First-principles data

Crystal  Symmetry  System  Method  Remark  Electron effective mass [m_e]
CaZnCd₂F₈  Immm  -  PBE  -  0.49
Ti₂ZrS₆  P3̄m1  -  r2SCAN+D3(BJ)  -  0.71
Ge₈Se₃Te₅  Cm  -  r2SCAN  -  0.32
GaB2As3  Imm2  +1% biaxial strain in the (001) plane  r2SCAN  -  0.28
GeZnO₂  P3m1  -  PBE  -  0.34
Se  P3₁21  (0001)-plane biaxial strain: +0.75%  PBE+D3(BJ)  -  0.10
Ca₃P₄  Fdd2  -  r2SCAN  doubtful  0.47
MgPb₃O₄  I4mm  (001)-plane biaxial strain: +1.5%  LDA  -  0.39